Crystal & Case & Method & Remark & Result \\
\hline
clean W(110) surface & HfCl4 adsorbed on a full inhibitor layer of benzenethiol (bound by PhSH → C6H5* + S* + ½ H2; 2.0 per nm²), less one molecule per cell,, 1.48 nm² cell & transition-state theory on r2SCAN+rVV10 & not checked against measurements; with estimated vibrations & Arrhenius activation energy of molecular desorption (250 °C) 2.59 eV; log10 of the prefactor of molecular desorption in s⁻¹ (250 °C) 18.3; log10 of the rate constant of molecular desorption in s⁻¹ (150 °C) -12.5; log10 of the rate constant of molecular desorption in s⁻¹ (250 °C) -6.6; log10 of the rate constant of molecular desorption in s⁻¹ (350 °C) -2.6 \\
non-crystalline RuO2 skin on Ru(0001) carrying 3.8 OH groups per nm² (native oxide of ruthenium, modelled) & tetrakis(dimethylamido)hafnium adsorbed, 1.57 nm² cell & transition-state theory on r2SCAN+rVV10 & not checked against measurements; a structure isn't fully relaxed; includes a change of the surface's moments; includes a rearrangement of the surface; one patch of a glass that a learned potential made & Arrhenius activation energy of molecular desorption (250 °C) 3.65 eV; log10 of the prefactor of molecular desorption in s⁻¹ (250 °C) 22.7; log10 of the rate constant of molecular desorption in s⁻¹ (150 °C) -20.9; log10 of the rate constant of molecular desorption in s⁻¹ (250 °C) -12.5; log10 of the rate constant of molecular desorption in s⁻¹ (350 °C) -6.9; log10 of the rate constant of molecular desorption in s⁻¹ (450 °C) -2.8 \\
bare Ru(0001) & methoxo(methyl)bis(methylcyclopentadienyl)hafnium adsorbed on a full inhibitor layer of butanal (bound by butanal → C4H7O* + ½ H2; 3.8 per nm²), less one molecule per cell,, 1.57 nm² cell & transition-state theory on optB88-vdW//r2SCAN+rVV10 & not checked against measurements; with estimated vibrations & Arrhenius activation energy of molecular desorption (250 °C) 1.16 eV; log10 of the rate constant of molecular desorption in s⁻¹ (150 °C) 5.0; log10 of the rate constant of molecular desorption in s⁻¹ (250 °C) 7.6; log10 of the rate constant of molecular desorption in s⁻¹ (350 °C) 9.4 \\
amorphous HfO2 surface with an OH density of 6.7 nm⁻² & methanethiol adsorbed, 1.19 nm² cell & transition-state theory on optB88-vdW//r2SCAN+rVV10 & not checked against measurements; one patch of a glass that a learned potential made & Arrhenius activation energy of molecular desorption (250 °C) 0.77 eV; log10 of the rate constant of molecular desorption in s⁻¹ (150 °C) 7.2; log10 of the rate constant of molecular desorption in s⁻¹ (250 °C) 9.0; log10 of the rate constant of molecular desorption in s⁻¹ (350 °C) 10.2; log10 of the rate constant of molecular desorption in s⁻¹ (450 °C) 11.0 \\